Computed values

β-YAl₃ in R3̄m by r2SCAN → phonon cut-off frequency ν_max 329 cm⁻¹, ⟨ωph⟩ 219 cm⁻¹, Debye temperature from the mean lattice vibrational frequency 420 K, maximum phonon gap width Δω_max 10 cm⁻¹, zero-point vibrational energy 40.7 meV atom⁻¹, specific heat at constant volume at 298 K 0.532 J/(g K)
silver manganese vanadium oxide (AgMnV₂O₇) in C2 by r2SCAN+U → phonon cut-off frequency ν_max 928 cm⁻¹, zone-center wavenumber νLO of the highest longitudinal mode 927 cm⁻¹, ⟨ωph⟩ 367 cm⁻¹, Debye temperature from the mean lattice vibrational frequency 704 K, maximum phonon gap width Δω_max 106 cm⁻¹, zero-point vibrational energy 68.2 meV atom⁻¹
MgZrSe3 in P21/m by r2SCAN+rVV10 → phonon cut-off frequency ν_max 324 cm⁻¹, zone-center wavenumber νLO of the highest longitudinal mode 324 cm⁻¹, ⟨ωph⟩ 158 cm⁻¹, Debye temperature from the mean lattice vibrational frequency 304 K, maximum phonon gap width Δω_max 0 cm⁻¹, zero-point vibrational energy 29.4 meV atom⁻¹
manganese hafnium selenide (Mn₂HfSe₆) in C2/m by r2SCAN+rVV10 (remark: may be too low, without LO-TO splitting) → phonon cut-off frequency ν_max 288 cm⁻¹
SiC₂N₆H₁₂F₆ in C2/m by r2SCAN+rVV10 → phonon cut-off frequency ν_max 3605 cm⁻¹, zone-center wavenumber νLO of the highest longitudinal mode 3603 cm⁻¹, ⟨ωph⟩ 1087 cm⁻¹, Debye temperature from the mean lattice vibrational frequency 2085 K, maximum phonon gap width Δω_max 1686 cm⁻¹, zero-point vibrational energy 202.2 meV atom⁻¹
Cu3Au-type TiIr₃ by r2SCAN → phonon cut-off frequency ν_max 281 cm⁻¹, ⟨ωph⟩ 164 cm⁻¹, Debye temperature from the mean lattice vibrational frequency 315 K, maximum phonon gap width Δω_max 0 cm⁻¹, zero-point vibrational energy 30.6 meV atom⁻¹, specific heat at constant volume at 298 K 0.151 J/(g K)
lithium bismuth palladium oxide (Li₈Bi₂PdO₁₀) in C2/m by r2SCAN → phonon cut-off frequency ν_max 707 cm⁻¹, zone-center wavenumber νLO of the highest longitudinal mode 707 cm⁻¹, ⟨ωph⟩ 340 cm⁻¹, Debye temperature from the mean lattice vibrational frequency 653 K, maximum phonon gap width Δω_max 0 cm⁻¹, zero-point vibrational energy 63.3 meV atom⁻¹
Zr3Ni4Bi4 in I-42m by r2SCAN → phonon cut-off frequency ν_max 239 cm⁻¹, zone-center wavenumber νLO of the highest longitudinal mode 239 cm⁻¹, ⟨ωph⟩ 152 cm⁻¹, Debye temperature from the mean lattice vibrational frequency 292 K, maximum phonon gap width Δω_max 8 cm⁻¹, zero-point vibrational energy 28.3 meV atom⁻¹